Calculated properties

Experiment gives unstrained KTaO3 (cubic perovskite, Pm-3m) a density of 7.012 g/cm³. r2SCAN meta-GGA gives KTaO3 (Pm-3m) (-1.2% biaxial strain in the (001) plane) a density of 7.114 g/cm³, a mean NN distance of 2.144 Å, a shortest bond length from K to its first coordination sphere of 2.792 Å, a longest K–neighbour distance in the first coordination sphere of 2.815 Å and a relative change in the (001) interplanar spacing of 0.448 %.
DFT (PBEsol) predicts that VTaNb₂C₄ (I-4m2) has a density of 9.193 g/cm³, a mean NN distance of 2.168 Å, a lattice parameter a of 4.386 Å, a cell length c of 8.749 Å and an average V-site bond length (6 nearest neighbors) of 2.176 Å.
DFT (PBEsol) gives Ga2SbP3 (I-4m2) a density of 4.270 g/cm³, a mean NN distance of 2.417 Å, a lattice parameter a of 3.888 Å, a cell length c of 18.23 Å and an average Sb-site bond length (4 nearest neighbors) of 2.703 Å.
DFT (PBEsol) gives TiNbN (P3m1) a density of 6.739 g/cm³, a mean NN distance of 2.104 Å, a lattice parameter a of 3.023 Å, a cell length c of 4.818 Å and an average Nb-site bond length (3 nearest neighbors) of 2.166 Å.
Measurements on SiC (P63mc) find a density of 3.22 g/cm³ (6H, ceramic, 298 K, hot-pressed SiC-N grade, minor sintering additives, about 0.6 wt% O) and a = 3.073, c = 15.079 Å (6H). DFT (PBEsol) gives 6H-SiC (P63mc) a density of 3.216 g/cm³, a mean NN distance of 1.886 Å, a lattice parameter a of 3.081 Å, a cell length c of 15.12 Å and a min. NN distance for Si of 1.885 Å.
r2SCAN meta-GGA predicts that CdCS₃ (R-3c) has a density of 3.626 g/cm³, a mean NN distance of 1.904 Å, a lattice parameter a of 6.027 Å, a cell length c of 19.27 Å and an average distance from the S site to its first coordination shell of 1.704 Å.
DFT (PBEsol) gives Na₂ZnGe (F-43m) a density of 4.029 g/cm³, a mean NN distance of 2.909 Å, a lattice parameter a of 6.719 Å and an average Na-site bond length (8 nearest neighbors) of 2.909 Å.
DFT (PBEsol) gives AgPd3 (Pm-3m) a density of 11.84 g/cm³, a mean NN distance of 2.767 Å, a lattice parameter a of 3.913 Å, an Ag–neighbour distance averaged over the 12 closest atoms of 2.767 Å and a Pd–neighbour distance averaged over the 12 closest atoms of 2.767 Å.